r²SCAN on HSE06 geometries run on theta-aluminum(III) oxide, Al vacancy (V_{Al}), charge +1, spin 1, on the Al site with 4 O at a mean 1.77 Å, about C1 symmetry, nucleus: Al with 6 O at 1.84 to 2.00 Å, 1.89 Å from the atom with the most spin, mean of 2 alike (remark: the state is in doubt) finished: quadrupole coupling eQVzz/h of ²⁷Al = 3.30 MHz, net spin on the atom (in its Voronoi cell) = -0.006 electrons
DD-PBE0 on HSE06 geometries run on wurtzite aluminium nitride, substitutional C on the Al site (C_{Al}), charge +2, spin 1/2, about Cs symmetry, nucleus: Al with 4 N at 1.87 to 1.90 Å, 1.9 Å from the atom with the most spin finished: quadrupole coupling eQVzz/h of ²⁷Al = 5.43 MHz, net spin on the atom (in its Voronoi cell) = 0.003 electrons